Compound  Symmetry  Case  Theory  Remark  Result  measured
MgZnTe$_3$  Pnma, no. 62  -  r2SCAN+rVV10  -  crystallographic density D$_x$ 5.47 g/cm³; ΔE vs. competing phases 41 meV atom⁻¹; cohesive energy 2.80 eV atom⁻¹  -
CdTe$_2$  Pa-3, no. 205  -  r2SCAN+rVV10  -  net magnetization 0.0 μB/atom  -
Tb$_2$PS  R-3m, no. 166  -  DFT (r2SCAN)  -  photon-energy span of the optically clear window above the lowest-lying plasmon mode 0.31 eV; bandwidth of hyperbolic dispersion 0.00 eV; metric chroma (C*) 22; CIELAB lightness 43; CIE a* -10; colour coordinate b* -20  -
Cs$_2$Te$_2$S  Cc, no. 9  (021)-oriented surface  r2SCAN+rVV10  -  surface energy per unit area 0.2 J m⁻²  -
Ba3PbNiCrRe2O12  R3m  -  DFT (r2SCAN)  -  volume per atom 13 Å³ per atom  -
Pd$_4$Ag$_3$H$_3$  R-3m, no. 166  -  r2SCAN+rVV10  -  crystallographic density D$_x$ 10.69 g/cm³; ΔE vs. competing phases 27 meV atom⁻¹; cohesive energy 3.50 eV atom⁻¹; N(E$_F$) 0.25 per eV per atom  -
Ti$_6$Si$_2$B  P-62m, no. 189  (11-21)-oriented surface  DFT (r2SCAN)  -  surface energy per unit area 2.4 J m⁻²  -
Mg$_2$BeP$_2$  P3m1, no. 156  -  r2SCAN with independent particles and G0W0's gap, where absorption reaches 1 per μm  by direct transitions alone, 1.35 eV above the indirect gap  photon energy at which the absorption coefficient reaches 1 μm⁻¹ 3.14 eV  -
HfCuSi  Pnma, no. 62  gap: HSE06  PBEsol, with independent particles  -  film thickness required to reach an optical density of 3 at 193 nm 43 nm; refractive index n of the film at 193 nm 1.87; k$_{film}$(193 nm) 2.45  -
BaThO$_3$  R-3c, no. 167  gap: G0W0  the Bethe-Salpeter equation (on r2SCAN's bands)  -  BSE-calculated electron–hole binding energy of the lowest-lying spin-singlet exciton 0.319 eV; energy difference ΔE between the first non-dark singlet state and the lowest singlet state 0.000 meV  -
Cu6InB6Se6  P-1  -  DFT (r2SCAN)  -  crystallographic density D$_x$ 5.66 g/cm³; cohesive energy 4.29 eV atom⁻¹  -
SbS$_2$  C2/m, no. 12  -  r2SCAN+rVV10  -  bulk modulus 32 GPa  -
AgInTeSe  Pna21  temperature: 300  Boltzmann equation in PET-MAD, on a structure that the potential relaxed and DFT didn't  -  average phonon thermal conductivity at 300 K from Boltzmann transport with an ML potential 1.08 W m⁻¹ K⁻¹; lattice thermal conductivity along the most conductive direction at 300 K from the Boltzmann transport equation with a machine-learned potential 1.22 W m⁻¹ K⁻¹; phonon thermal conductivity κ$_{ph}$ in the direction where it is lowest, from the Boltzmann equation with an ML potential at 300 K 1.01 W m⁻¹ K⁻¹; lattice thermal conductivity anisotropy ratio κ$_{max}$/κ$_{min}$ at 300 K (BTE, machine-learned potential) 1.21; Tr(κ$_L$)/3 of the isotope-pure crystal at 300 K from the phonon Boltzmann equation with an ML interatomic potential 1.09 W m⁻¹ K⁻¹; average fractional linewidth Γ/ω at T = 300 K from the phonon BTE with an ML potential 5.51 %  -
Mg$_4$B$_6$O$_{12}$S  I-43m, no. 217  -  DFT (r2SCAN)  -  elastic shear modulus 79 GPa; E-modulus 206 GPa  -
Pb$_3$Zn$_3$W$_2$O$_{12}$  Ia-3d, no. 230  -  r2SCAN+U  -  calculated bandgap 2.4 eV  -
SnSbAs  P4/nmm  -  r2SCAN+rVV10, for the best-conducting or the mean polarisation  above a zero of ε1 at 5.54 eV that is too damped to count  energy of the lowest-lying plasmon mode for the most conducting or the mean polarization 15.90 eV  -
Li$_2$Si$_2$O$_5$  P2$_1$/c, no. 14  -  DFT (r2SCAN)  -  net magnetization 0.0 μB/atom  -
Ag$_3$PSe$_4$  Pmn2$_1$, no. 31  -  r2SCAN+rVV10  -  crystallographic density D$_x$ 5.86 g/cm³; ΔE vs. competing phases 15 meV atom⁻¹; cohesive energy 3.12 eV atom⁻¹  -
GeAs$_3$  R-3m, no. 166  -  DFT (r2SCAN)  -  E$_{form}$ 0.0 eV atom⁻¹  -
Nb$_2$MoSe  P4mm, no. 99  -  linear response in r2SCAN  -  EPC constant λ 0.99  -
Fr4Pd  Cmcm  -  r2SCAN+rVV10  -  plasma frequency along the a axis 2.21 eV; ω$_p$,b 1.15 eV; plasma energy along the c direction 2.81 eV; free-carrier plasma frequency along the direction where it is highest 2.81 eV  -
Zn2IBr5  C2  (11-1) surface  DFT (r2SCAN)  -  surface energy per unit area 0.1 J m⁻²  -
TeO$_2$  Pbca, no. 61  (102)-oriented surface  r2SCAN+rVV10  -  surface energy per unit area 0.4 J m⁻²  -
Ag$_2$ZnSiTe$_4$  I-4, no. 82  temperature: 300, mass of: Ag, mass: 53.0  Boltzmann equation in r2SCAN+rVV10, with Ag's mass set to 53  -  Tr(κ$_{ph}$)/3 at T = 300 K from the phonon Boltzmann equation at the r2SCAN level, with one atomic species assigned a different mass 1.53 W m⁻¹ K⁻¹; largest eigenvalue of κ$_{lat}$ (r2SCAN, phonon BTE, T = 300 K, one element's mass altered) 1.55 W m⁻¹ K⁻¹; lowest directional κ$_L$ at 300 K (r2SCAN, phonon BTE, mass of one element altered) 1.47 W m⁻¹ K⁻¹; κ$_L$,max/κ$_L$,min at 300 K (r²SCAN, BTE, mass of one element modified) 1.06; isotopically pure average lattice thermal conductivity at 300 K (r2SCAN, BTE, one element's mass changed) 1.54 W m⁻¹ K⁻¹; mean fractional linewidth ⟨Γ/ω⟩ at T = 300 K from the phonon BTE (r2SCAN, one element assigned a different mass) 3.29 %  -
W$_5$Mo  P-3m1, no. 164  (01-12)-oriented surface  r2SCAN+rVV10  -  work function Φ 4.9 eV  -
half-Heusler ZrPdPb  F-43m  -  DFT (r2SCAN)  -  Debye average elastic wave velocity (v$_m$) 2.55 km s⁻¹; maximum speed of sound in any direction 4.42 km s⁻¹; minimum acoustic velocity v$_{min}$ over all propagation directions 2.11 km s⁻¹; polycrystalline acoustic impedance 43.6 MRayl; Cahill minimum thermal conductivity κ$_{min}$ at 300 K 0.59 W m⁻¹ K⁻¹  -
YGaAl  P6$_3$/mmc, no. 194  (11-28)-oriented surface  DFT-PBEsol  -  work function Φ 3.6 eV  -
ScNb3O6  P6322  -  r2SCANh  -  calculated bandgap 1.9 eV  -
InSiAs  Imm2  -  Boltzmann equation in r2SCAN+rVV10  -  proportion of κ$_L$ due to wave-like phonon tunnelling at 300 K (Boltzmann equation, r2SCAN) 0.23 %; max/min LTC anisotropy at 300 K (DFT-r2SCAN + BTE) 1.55; r2SCAN BTE phonon thermal conductivity κ$_{ph}$ in the direction of poorest heat conduction at 300 K 14.40 W m⁻¹ K⁻¹; average frequency-normalised phonon broadening at 300 K from r2SCAN including dispersion interactions 0.6 %; BTE-calculated mean phonon thermal conductivity κ$_{ph}$ at 300 K using the r²SCAN functional 17.94 W m⁻¹ K⁻¹  -
face-centered cubic Al  -  -  DFT (r2SCAN)  -  elastic shear modulus 43 GPa; E-modulus 113 GPa  shear modulus = 26 GPa (bulk), Young's modulus = 68.9 GPa (wire)
MnFeSi$_2$  Fm-3m, no. 225  (211)-oriented surface  DFT (r2SCAN)  -  surface energy per unit area 1.6 J m⁻²  -
MoB$_2$  R-3m, no. 166  (01-15)-oriented surface  DFT-PBEsol  -  surface energy per unit area 2.5 J m⁻²  -